First-principles data

Ga6NP4As [R3, no. 146] was studied in r²SCAN, where its density equals 4.641 g cm⁻³, its nearest-neighbor distance averaged over all atoms equals 2.199 Å, its lattice parameter a equals 6.497 Å, its c lattice constant equals 18.54 Å and its average distance between each Ga atom and its closest neighbour equals 2.123 Å.
CaMg2AsP [Cmmm, no. 65] was studied in HSE, where its density equals 2.904 g cm⁻³, its nearest-neighbor distance averaged over all atoms equals 2.738 Å, its lattice parameter a equals 5.830 Å, its b equals 13.09 Å, its c lattice constant equals 5.835 Å and its avg. distance from Ca to its 8 NNs equals 3.367 Å.
Ni3Pd5Se8 [C2/m, no. 12] was studied in r²SCAN, where its density equals 7.944 g cm⁻³, its nearest-neighbor distance averaged over all atoms equals 2.462 Å, its lattice parameter a equals 13.70 Å, its b equals 7.269 Å, its c lattice constant equals 5.667 Å and its β (conventional cell) equals 97.02 deg.
Within GGA-PBEsol, Fe8Pt4NiPd [Amm2, no. 38] is found to have a density of 13.13 g cm⁻³, a nearest-neighbor distance averaged over all atoms of 2.499 Å, a lattice parameter a of 3.923 Å, a b of 3.924 Å, a c lattice constant of 22.88 Å and an avg. distance from Ni to its 13 NNs of 2.685 Å.
Within HSE, ZrTi2Pd4Sb4 [I-42m, no. 121] is found to have a density of 7.739 g cm⁻³, a nearest-neighbor distance averaged over all atoms of 2.644 Å, a lattice parameter a of 6.210 Å, a c lattice constant of 12.24 Å, an avg. distance from Zr to its 4 NNs of 2.678 Å and an avg. distance from Ti to its 4 NNs of 2.626 Å.
Rb2Al2SeS3 [P1, no. 1] was studied in HSE, where its density equals 2.750 g cm⁻³, its nearest-neighbor distance averaged over all atoms equals 2.578 Å, its lattice parameter a equals 5.826 Å, its b equals 7.061 Å, its c lattice constant equals 7.065 Å and its avg. distance from S to its 2 NNs equals 2.251 Å.
Within GGA-PBEsol, Pu2Zn3Ga [R-3m] is found to have a density of 11.70 g cm⁻³, a nearest-neighbor distance averaged over all atoms of 2.790 Å, a lattice parameter a of 5.258 Å, a c lattice constant of 13.40 Å, an avg. distance from Zn to its 6 NNs of 2.653 Å and an avg. distance from Ga to its 6 NNs of 2.701 Å.
Within r²SCAN, HfTi3MoIr3 [C2/c, no. 15] is found to have a density of 13.23 g cm⁻³, a nearest-neighbor distance averaged over all atoms of 2.698 Å, a lattice parameter a of 6.354 Å, a b of 12.44 Å, a c lattice constant of 6.317 Å and a β (conventional cell) of 90.21 deg.
Co10NiPtAl4 [Imm2, no. 44] was studied in GGA-PBEsol, where its density equals 8.735 g cm⁻³, its nearest-neighbor distance averaged over all atoms equals 2.439 Å, its lattice parameter a equals 5.016 Å, its b equals 8.151 Å, its c lattice constant equals 8.844 Å and its avg. distance from Ni to its 12 NNs equals 2.497 Å.
Within r²SCAN, NbMoW4CN5 [Pm, no. 6] is found to have a density of 13.51 g cm⁻³, a nearest-neighbor distance averaged over all atoms of 2.172 Å, a lattice parameter a of 5.005 Å, a b of 2.885 Å, a c lattice constant of 8.568 Å and a β (conventional cell) of 90.06 deg.
Within HSE, Cs2Ca2H2ClF3 [Fmmm] is found to have a density of 3.408 g cm⁻³, a nearest-neighbor distance averaged over all atoms of 2.541 Å, a lattice parameter a of 9.047 Å, a b of 9.484 Å, a c lattice constant of 10.01 Å and an avg. distance from F to its 2 NNs of 2.275 Å.
Within r²SCAN, TiWCo6Al4 [Pmmm, no. 47] is found to have a density of 7.912 g cm⁻³, a nearest-neighbor distance averaged over all atoms of 2.492 Å, a lattice parameter a of 2.887 Å, a b of 4.115 Å, a c lattice constant of 12.25 Å and an avg. distance from Co to its 8 NNs of 2.507 Å.
Lu4Te2SeS [P2/m, no. 10] was studied in r²SCAN, where its density equals 9.242 g cm⁻³, its nearest-neighbor distance averaged over all atoms equals 2.765 Å, its lattice parameter a equals 7.052 Å, its b equals 4.014 Å, its c lattice constant equals 7.147 Å and its β (conventional cell) equals 108.8 deg.
Ga5AlPNAs4 [Cm, no. 8] was studied in r²SCAN, where its density equals 4.948 g cm⁻³, its nearest-neighbor distance averaged over all atoms equals 2.270 Å, its lattice parameter a equals 16.63 Å, its b equals 3.858 Å, its c lattice constant equals 7.741 Å and its β (conventional cell) equals 103.3 deg.
WPd2Au2 [Cm, no. 8] was studied in r²SCAN, where its density equals 16.58 g cm⁻³, its nearest-neighbor distance averaged over all atoms equals 2.725 Å, its lattice parameter a equals 9.013 Å, its b equals 3.884 Å, its c lattice constant equals 6.375 Å and its β (conventional cell) equals 134.8 deg.
Within r²SCAN, ZrTi3Ni8 [Immm, no. 71] is found to have a density of 7.678 g cm⁻³, a nearest-neighbor distance averaged over all atoms of 2.499 Å, a lattice parameter a of 4.374 Å, a b of 7.940 Å, a c lattice constant of 8.772 Å and an avg. distance from Ti to its 10 NNs of 2.561 Å.
Cs2NaLaBr2Cl4 [I4/mmm] was studied in GGA-PBEsol, where its density equals 3.537 g cm⁻³, its nearest-neighbor distance averaged over all atoms equals 2.976 Å, its lattice parameter a equals 7.706 Å, its c lattice constant equals 11.53 Å, its avg. distance from Cl to its 2 NNs equals 2.724 Å and its avg. distance from Br to its 2 NNs equals 2.883 Å.
Al3InGe4O14 [R-3m, no. 166] was studied in HSE, where its density equals 5.654 g cm⁻³, its nearest-neighbor distance averaged over all atoms equals 1.891 Å, its lattice parameter a equals 6.712 Å, its c lattice constant equals 16.04 Å, its avg. distance from In to its 2 NNs equals 2.208 Å and its avg. distance from Al to its 2 NNs equals 1.993 Å.
Cd5Hg3O8 [P1, no. 1] was studied in r²SCAN+D3(BJ), where its density equals 9.567 g cm⁻³, its nearest-neighbor distance averaged over all atoms equals 2.152 Å, its lattice parameter a equals 6.017 Å, its b equals 6.057 Å, its c lattice constant equals 6.686 Å and its avg. distance from Hg to its 2 NNs equals 2.093 Å.
Within r²SCAN, Sc8MnFeAl6 [I4/mmm] is found to have a density of 3.462 g cm⁻³, a nearest-neighbor distance averaged over all atoms of 2.897 Å, a lattice parameter a of 4.717 Å, a c lattice constant of 27.26 Å, an avg. distance from Fe to its 8 NNs of 2.849 Å and an avg. distance from Mn to its 8 NNs of 2.849 Å.
Within r²SCAN+D3(BJ), Hf4TaNbSe6Te6 [P1] is found to have a density of 7.607 g cm⁻³, a nearest-neighbor distance averaged over all atoms of 2.690 Å, a lattice parameter a of 7.518 Å, a b of 7.596 Å, a c lattice constant of 9.967 Å and an avg. distance from Ta to its 6 NNs of 2.706 Å.
Within r²SCAN, GaIn2N3 [Cc, no. 9] is found to have a density of 6.697 g cm⁻³, a nearest-neighbor distance averaged over all atoms of 2.024 Å, a lattice parameter a of 5.912 Å, a b of 10.29 Å, a c lattice constant of 5.889 Å and a β (conventional cell) of 109.0 deg.
Within r²SCAN, Ti3Co3RuAl [C222_1, no. 20] is found to have a density of 7.044 g cm⁻³, a nearest-neighbor distance averaged over all atoms of 2.539 Å, a lattice parameter a of 5.948 Å, a b of 11.95 Å, a c lattice constant of 5.951 Å and an avg. distance from Ru to its 8 NNs of 2.590 Å.
Within r²SCAN+D3(BJ), Sn3TiTe8 [R-3m, no. 166] is found to have a density of 6.343 g cm⁻³, a nearest-neighbor distance averaged over all atoms of 2.859 Å, a lattice parameter a of 8.250 Å, a c lattice constant of 18.99 Å and an avg. distance from Sn to its 6 NNs of 2.966 Å.